Simulation summary

We ran PBEsol+DMFT on the (001) face of monoclinic CrRh2Te4 [#12] (5.9 Å film) and found that its maximum dynamically screened moment of a d shell in the paramagnetic state is 2.670 Bohr magnetons and its largest instantaneous d-shell magnetic moment is 3.072 Bohr magnetons.

When the (100) face of tetragonal MnAg3Se4 [#121] (5.8 Å film) is calculated with PBEsol+DMFT, the maximum dynamically screened moment of a d shell in the paramagnetic state is 2.962 Bohr magnetons and the largest instantaneous d-shell magnetic moment is 3.303 Bohr magnetons.

We ran PBEsol+DMFT on monoclinic ZrTi2PdNi3P4 [#6] and found that its maximum dynamically screened moment of a d shell in the paramagnetic state is 0.077 Bohr magnetons, its largest instantaneous d-shell magnetic moment is 1.607 Bohr magnetons and its QP mass enhancement is 1.167.

We ran PBEsol+DMFT on the (10-11) face of rhombohedral Fe3SnGe [#166] (4.2 Å film) and found that its maximum dynamically screened moment of a d shell in the paramagnetic state is 2.167 Bohr magnetons and its largest instantaneous d-shell magnetic moment is 2.523 Bohr magnetons.

When monoclinic Mo2V2Se7Te [#8] is calculated with PBEsol+DMFT, the maximum dynamically screened moment of a d shell in the paramagnetic state is 0.701 Bohr magnetons and the largest instantaneous d-shell magnetic moment is 1.945 Bohr magnetons.

We ran PBEsol+DMFT on the Ag_Cu defect in orthorhombic RhCu2Al4 [#65] (1 in 8) and found that its maximum dynamically screened moment of a d shell in the paramagnetic state is 0.036 Bohr magnetons and its largest instantaneous d-shell magnetic moment is 1.089 Bohr magnetons.

We ran PBEsol+DMFT on the Ag_Cu defect (site 4 of 5) in hexagonal RuCo4Cu9 [#187] (11.1% Ag) (remark: doubtful: differences from other cells or methods may come from unequal k-meshes, smearings or other settings) and found that its maximum dynamically screened moment of a d shell in the paramagnetic state is 1.174 Bohr magnetons and its largest instantaneous d-shell magnetic moment is 1.720 Bohr magnetons.

We ran PBEsol+DMFT on a neutral Li vacancy (site 1 of 3) in Li3RuO4 [P2/c] (32-atom cell) and found that its maximum dynamically screened moment of a d shell in the paramagnetic state is 2.299 Bohr magnetons and its largest instantaneous d-shell magnetic moment is 2.624 Bohr magnetons.

When the neutral Vac_Cs defect in rhombohedral Cs2TlTiCl6 [#148] (30-atom cell) is calculated with PBEsol+DMFT, the maximum dynamically screened moment of a d shell in the paramagnetic state is 1.988 Bohr magnetons and the largest instantaneous d-shell magnetic moment is 2.207 Bohr magnetons.

We ran PBEsol+DMFT on Ni substituting for Zn in chalcopyrite ZnSiAs2 [I-42d] (1 in 8) and found that its maximum dynamically screened moment of a d shell in the paramagnetic state is 0.463 Bohr magnetons and its largest instantaneous d-shell magnetic moment is 1.022 Bohr magnetons.

We ran PBEsol+DMFT on orthorhombic Sr3CaFe4O12 [#38] and found that its maximum dynamically screened moment of a d shell in the paramagnetic state is 3.692 Bohr magnetons and its largest instantaneous d-shell magnetic moment is 3.861 Bohr magnetons.

We ran PBEsol+DMFT on Fe substituting for Cu in Pt7Cu [Fm-3m] (1 in 4) and found that its maximum dynamically screened moment of a d shell in the paramagnetic state is 3.043 Bohr magnetons and its largest instantaneous d-shell magnetic moment is 3.149 Bohr magnetons.

When Co4Pd [R-3m] is calculated with PBEsol+DMFT, the maximum dynamically screened moment of a d shell in the paramagnetic state is 1.035 Bohr magnetons, the largest instantaneous d-shell magnetic moment is 1.701 Bohr magnetons and the QP mass enhancement is 2.469.

When a free-standing 2D crystal of orthorhombic CrSCl [#59] (1 layer) is calculated with PBEsol+DMFT, the maximum dynamically screened moment of a d shell in the paramagnetic state is 3.123 Bohr magnetons and the largest instantaneous d-shell magnetic moment is 3.321 Bohr magnetons.

When MnCuIn2 [P4/mmm] is calculated with PBEsol+DMFT, the maximum dynamically screened moment of a d shell in the paramagnetic state is 2.970 Bohr magnetons and the largest instantaneous d-shell magnetic moment is 3.225 Bohr magnetons.

When cubic NbCo4Cu [#216] is calculated with PBEsol+DMFT, the maximum dynamically screened moment of a d shell in the paramagnetic state is 0.446 Bohr magnetons and the largest instantaneous d-shell magnetic moment is 1.758 Bohr magnetons.

We ran PBEsol+DMFT on Sn substituting for Pb in Cs2PbCrCl6 [I4/m] (1 in 4) and found that its maximum dynamically screened moment of a d shell in the paramagnetic state is 3.866 Bohr magnetons and its largest instantaneous d-shell magnetic moment is 3.927 Bohr magnetons.

When the (100) face of monoclinic Ru3Co3Ni2Al4 [#10] (12.1 Å film) is calculated with PBEsol+DMFT, the maximum dynamically screened moment of a d shell in the paramagnetic state is 0.688 Bohr magnetons, the largest instantaneous d-shell magnetic moment is 1.512 Bohr magnetons and the QP mass enhancement is 1.713.

We ran PBEsol+DMFT on N substituting for O (site 2 of 6) in MoW2O8 [Amm2] (6.25% N) and found that its maximum dynamically screened moment of a d shell in the paramagnetic state is 0.179 Bohr magnetons and its largest instantaneous d-shell magnetic moment is 1.600 Bohr magnetons.

When the (0001) face of rhombohedral Pd3AuSb8 [#148] (7.5 Å film) is calculated with PBEsol+DMFT, the maximum dynamically screened moment of a d shell in the paramagnetic state is 0.014 Bohr magnetons, the largest instantaneous d-shell magnetic moment is 0.722 Bohr magnetons and the QP mass enhancement is 1.007.

When the (11-20) face of rhombohedral Co2NiCu [#160] (4.9 Å film) is calculated with PBEsol+DMFT, the maximum dynamically screened moment of a d shell in the paramagnetic state is 1.389 Bohr magnetons, the largest instantaneous d-shell magnetic moment is 1.792 Bohr magnetons and the QP mass enhancement is 3.049.

We ran PBEsol+DMFT on the neutral Vac_Si defect in orthorhombic Co3NiSiGe [#31] (24-atom cell) and found that its maximum dynamically screened moment of a d shell in the paramagnetic state is 0.664 Bohr magnetons and its largest instantaneous d-shell magnetic moment is 1.545 Bohr magnetons.

We ran PBEsol+DMFT on the Fe_Cu defect in trigonal Pt7Cu2 [#162] (1 in 6) and found that its maximum dynamically screened moment of a d shell in the paramagnetic state is 3.334 Bohr magnetons and its largest instantaneous d-shell magnetic moment is 3.437 Bohr magnetons.

We ran PBEsol+DMFT on monoclinic ScInCrF6 [#5] and found that its maximum dynamically screened moment of a d shell in the paramagnetic state is 3.930 Bohr magnetons and its largest instantaneous d-shell magnetic moment is 3.957 Bohr magnetons.

We ran PBEsol+DMFT on Mn8Al7As [I4/mmm] (close pair) and found that its maximum dynamically screened moment of a d shell in the paramagnetic state is 2.578 Bohr magnetons and its largest instantaneous d-shell magnetic moment is 2.986 Bohr magnetons.

When trigonal LaScPd2Ga2 [#164] is calculated with PBEsol+DMFT, the maximum dynamically screened moment of a d shell in the paramagnetic state is 0.012 Bohr magnetons, the largest instantaneous d-shell magnetic moment is 0.770 Bohr magnetons and the QP mass enhancement is 1.005.

When the (100) face of tetragonal CaFe2SiP [#107] (3.9 Å film) is calculated with PBEsol+DMFT, the maximum dynamically screened moment of a d shell in the paramagnetic state is 1.517 Bohr magnetons, the largest instantaneous d-shell magnetic moment is 2.105 Bohr magnetons and the QP mass enhancement is 3.137.

When orthorhombic V2Cr2GaSe8 [#44] is calculated with PBEsol+DMFT, the maximum dynamically screened moment of a d shell in the paramagnetic state is 3.146 Bohr magnetons and the largest instantaneous d-shell magnetic moment is 3.391 Bohr magnetons.

When A15 Nb3Ge is calculated with PBEsol+DMFT, the maximum dynamically screened moment of a d shell in the paramagnetic state is 0.159 Bohr magnetons and the largest instantaneous d-shell magnetic moment is 1.729 Bohr magnetons.

When rhombohedral MoAl5 [#155] is calculated with PBEsol+DMFT, the maximum dynamically screened moment of a d shell in the paramagnetic state is 0.059 Bohr magnetons, the largest instantaneous d-shell magnetic moment is 1.722 Bohr magnetons and the QP mass enhancement is 1.047.

We ran PBEsol+DMFT on trigonal BaRuV2O8 [#164] and found that its maximum dynamically screened moment of a d shell in the paramagnetic state is 1.607 Bohr magnetons and its largest instantaneous d-shell magnetic moment is 2.015 Bohr magnetons.

When the Sb_Cr defect in tetragonal CrAl3 [#139] (1 in 8) is calculated with PBEsol+DMFT, the maximum dynamically screened moment of a d shell in the paramagnetic state is 2.144 Bohr magnetons and the largest instantaneous d-shell magnetic moment is 2.784 Bohr magnetons.